First-principles data

formula	space group	case	theory	remark	result
TaN	#187	V_Ta–Ar complex, Ar with 6 N and 8 Ta neighbors, including vacancy formation, chemical potentials from gaseous Ar and pure Ta	RPBE on rescaled r²SCAN geometries	not checked against measurements	heat of solution without zero-point correction 10.19 eV; ZPE-corrected solution energy (ZPE from r2SCAN) 10.25 eV
F-modified Al(110) (13.3 F nm⁻² added to the bare surface)	-	recoil ejection of F from the surface, individual trajectory of fluorine recoiling perpendicularly outward from the very top of the slab, initial kinetic energy 9.392 eV, 1 F–Al bond to the surface, 0 K, 0.90 nm² cell	r²SCAN molecular dynamics	-	restoring force on the fluorine atom at t = 5.65 fs 3.90 eV/Å; restoring force on the fluorine atom at t = 11.98 fs 3.87 eV/Å; restoring force on the fluorine atom at t = 18.04 fs 3.23 eV/Å; restoring force on the fluorine atom at t = 26.5 fs 1.96 eV/Å; restoring force on the fluorine atom at t = 36.17 fs 1.06 eV/Å; restoring force on the fluorine atom at t = 48.54 fs 0.47 eV/Å